{"compound": "L10 NiFe(110)", "space_group": "#123", "system": "8.9 Å thin film", "method": "DFT-PBEsol", "magnetic moment per atom [Bohr magnetons per atom]": 1.71}
{"compound": "B2 CoFe", "space_group": "Pm-3m", "system": "(110) surface, 9.9 Å film", "method": "DFT-PBEsol", "magnetic moment per atom [Bohr magnetons per atom]": 2.22}
{"compound": "hcp Ni", "space_group": "P63/mmc", "system": "(0001) surface, 15.9 Å film", "method": "WC", "magnetic moment per atom [Bohr magnetons per atom]": 0.64}
{"compound": "Fe3Si(111)", "space_group": "#221", "system": "8.3 Å thin film", "method": "PW91", "magnetic moment per atom [Bohr magnetons per atom]": 1.64}
{"compound": "Co", "system": "thin film exposing the (0001) face, thickness of about 14 Å, with substitution of the outermost Co by Ag", "method": "DFT-PBEsol", "magnetic moment per atom [Bohr magnetons per atom]": 1.13}
{"compound": "MnBi2Se2Te2", "space_group": "R-3m", "system": "sheet, 2 layers", "method": "DFT-HSE06", "magnetic moment per atom [Bohr magnetons per atom]": 0.71}
{"compound": "Cu2Sb-type MnAlGe(100)", "space_group": "#129", "system": "9.6 Å thin film", "method": "DFT-PBEsol", "magnetic moment per atom [Bohr magnetons per atom]": 0.75}
{"compound": "Heusler MnAu2Al(110)", "system": "4.5 Å thin film", "method": "RPBE", "magnetic moment per atom [Bohr magnetons per atom]": 1.15}
{"compound": "Mn3Ni6InGa2", "space_group": "#164", "method": "DFT-r2SCAN", "magnetic moment per atom [Bohr magnetons per atom]": 1.22}
{"compound": "CoPtNi", "space_group": "#44", "method": "DFT-PBE", "magnetic moment per atom [Bohr magnetons per atom]": 0.94}
{"compound": "bcc Fe(001)", "system": "5.7 Å thin film", "method": "DFT-PBEsol", "magnetic moment per atom [Bohr magnetons per atom]": 2.72}
{"compound": "SrCaHfRuO6", "space_group": "#82", "method": "rSCAN", "magnetic moment per atom [Bohr magnetons per atom]": 0.20}